Computed values

Ge2TeSe in P4/mmm, +0.5% uniaxial strain along [110] by r2SCAN+rVV10 => mean lateral strain ε_lat 0.005 %
Zr2TiS3Se3 in R3, #146, -1% uniaxial deformation along [11-20] by HSE06+D3 => mean lateral strain ε_lat 0.150 %
SrCd2As2 in P-3m1, #164, -0.8% uniaxial deformation along [0001] by DFT (r2SCAN) => mean lateral strain ε_lat 0.170 %
Au2SnSb in P4/mmm, #123, -0.8% uniaxial deformation along [110] by DFT (r2SCAN) => mean lateral strain ε_lat 0.149 %
In5N4P in R3m, #160, +1% uniaxial deformation along [11-20] by DFT (r2SCAN) => mean lateral strain ε_lat -0.327 %
In4NAs3 in P3m1, #156, +1% uniaxial deformation along [0001] by DFT (r2SCAN) => mean lateral strain ε_lat -0.268 %
Au6In5Bi in R32, #155, +4.5% uniaxial deformation along [1-100] by DFT (r2SCAN) => mean lateral strain ε_lat -1.767 %
Co3Ni in P63/mmc, #194, -2.4% uniaxial deformation along [1-100] by DFT (PBEsol) => mean lateral strain ε_lat 0.703 %
YGe2TaO8 in I-4m2, #119, +3% uniaxial deformation along [001] by DFT (PBEsol) => mean lateral strain ε_lat -0.924 %
C40 vanadium disilicide, +1% uniaxial deformation along [0001] by DFT (r2SCAN) => mean lateral strain ε_lat -0.164 %
LaLuO3 in P3m1, +1.5% uniaxial strain along [11-20] by DFT (PBEsol) => mean lateral strain ε_lat -0.634 %
ordered Mg0.2Cd0.4Hg0.4Te in I-4m2, #119, -2% uniaxial deformation along [001] by hybrid DFT (HSE06) => mean lateral strain ε_lat 0.791 %